Calculated properties

amorphous InGaZnO4 cooled from the melt at 3 K/ps, O atom (bonded to 2 In and 1 Zn; 3.43 Å from the defect) at interstitial H (charge +1; as a hydroxyl; nearest metals In at 2.6 Å, Zn at 2.6 Å, In at 2.6 Å, Ga at 2.7 Å and Zn at 2.9 Å) / DFT (r2SCAN) (remark: not checked against measurements; a learned potential made the glass; includes a lasting rearrangement of the glass; without the cell's charged background, about 0.2 eV higher per unit of positive charge; with the core hole its sign may differ) / initial-state O 1s core-level shift (CLS) from the mean O binding energy in the defect-free film -0.51 eV / initial-state O 1s core-level binding energy shift relative to the same atom in the defect-free structure 0.05 eV